SrCaTiSnO6 (space group Pmm2) was studied in rigid-ion Morse (force field) (remark: doubtful; without LO-TO splitting), where its highest-frequency Γ mode without LO–TO splitting equals 824 cm-1.
Within PET-OMAD-S (machine-learned potential), Cu2GaAlSe4 (space group I-4) (+1.5% uniaxial strain along [100]) is found to have an E(ε) − E(0) of 0.674 meV per atom and a uniaxial tensile stress (negative in compression) of 0.696 GPa.
A free-standing 2D crystal of TeI (tellurium monoiodide) (biaxial strain ε_∥ = +1.5%) was studied in PBE+D3, where its calculated electronic band gap equals 0.76 eV.
Within HSEsol, CuGaCr2Se6 (space group R3) (under uniaxial strain of -0.5% in the [0001] direction) is found to have a calculated electronic band gap of 0.00 eV.
ordered Ba0.5Sr0.5Si2 (space group P-3m1) was studied in r2SCAN+rVV10, where its volume per atom equals 24.2 Å^3/atom.
IrCo (space group P6_3/mmc) ((0001) plane strained biaxially by +1.2%) was studied in GGA-PBE (remark: not the ground state), where its density of electronic states g(E) within roughly 0.2 eV on either side of the Fermi level equals 1.438 states/eV per atom, its mean carrier speed at the Fermi energy equals 3.054 10⁵ m/s, its near-E_F spin polarization equals -16.91 %, its highest spin moment of any atom equals 1.565 μB, its E(ε) − E(0) equals 7.005 meV per atom and its mean in-plane normal stress in the tension-positive convention equals 7.043 GPa.
Within GGA-PBE, HfPdTe4 (space group P2/m) is found to have a density of electronic states g(E) within roughly 0.2 eV on either side of the Fermi level of 0.517 states/eV per atom.
GaTaTe4 (space group P2/m) (on the lattice of GaVTe4) was studied in PBE+D3(BJ), where its average nearest-neighbor distance equals 2.777 Å and its ⟨d_NN⟩ (Ta site, 6-fold coordination) equals 2.767 Å.
AlTaO4 (aluminium tantalate) (space group I4_1/a) was studied in HSE06@PBE, where its calculated lowest direct bandgap equals 5.565 eV.
Within GGA-PBEsol, CPb3 (space group P-4m2) ((001) plane strained biaxially by +1%) is found to have a volume per atom of 27.2 Å^3/atom.
Within SevenNet-l3i5 (machine-learned potential), ordered Si0.5Ge0.5 (space group Cm) is found to have a shear modulus (VRH average) of 39.36 GPa and an isotropic Young's modulus in the Voigt–Reuss–Hill (VRH) scheme of 101.2 GPa.
Within GGA-PBEsol, LiInSnO4 (space group Pmc2_1) (remark: doubtful) is found to have a directionally averaged hole effective mass (harmonic mean) of 1.911 m_e.
HfTa2NbO8 (space group Imm2) (uniaxial ε_[010] = -3%, ε_⊥ = 0) was studied in GGA-PBEsol, where its density of electronic states g(E) within roughly 0.4 eV on either side of the Fermi level equals 0.362 states/eV per atom, its E(ε) − E(0) equals 16.29 meV per atom and its uniaxial tensile stress (negative in compression) equals -15.21 GPa.
PbHf2SiO8 (space group P2) was studied in MS2, where its volume per atom equals 11.2 Å^3/atom.
Within PET-OMat-S (machine-learned potential), Mo3Ru5 (space group Pmm2) (+1.5% biaxial strain in the (001) plane) is found to have a volume per atom of 14.8 Å^3/atom.
hexagonal Laves phase NbFe2 was studied in GGA-PBEsol (remark: doubtful), where its length of lattice vector a equals 4.716 Å, its c equals 7.755 Å, its density equals 9.098 g cm⁻³, its average nearest-neighbor distance equals 2.466 Å, its smallest first-neighbour distance of iron equals 2.299 Å and its first-shell Fe bond distance (max.) equals 2.417 Å. In the lab, it shows a = 4.835, c = 7.88 Å (C14).
Within GGA-PBEsol, Cr2AlNbSe6 (space group R3) is found to have a volume per atom of 19.6 Å^3/atom.
Within r²SCAN, InCu3O2 (space group R-3m) (at a pressure of 10 GPa) is found to have a lowest zone-centre optic mode frequency (negative when imaginary) of 73.39 cm-1.
HfTi3Se5O3 (space group Pmm2) was studied in GGA-PBEsol, where its volume per atom equals 18.7 Å^3/atom.
Within GGA-PBE, BaZrAu4Al4 (space group P4mm) (at a pressure of 8 GPa) is found to have a length of lattice vector a of 4.286 Å, a c of 10.44 Å, a density of 9.733 g cm⁻³, an average nearest-neighbor distance of 2.636 Å, a smallest first-neighbour distance of zirconium of 3.234 Å and a first-shell Zr bond distance (max.) of 3.261 Å.
Within rev-vdW-DF2, MoReS2Se2 (space group P3m1) is found to have a density of electronic states g(E) within roughly 0.2 eV on either side of the Fermi level of 0.522 states/eV per atom.
Within HSEsol, a sheet of In4TeS3 is found to have a calculated electronic band gap of 2.47 eV.
PbSi3Ge4 (space group P-4m2) was studied in GFN1-xTB (tight binding) (remark: without LO-TO splitting), where its highest-frequency Γ mode without LO–TO splitting equals 312 cm-1.
Within LDA, B5AlN6 (space group R3) is found to have an effective mass of electrons of 0.44 m_e.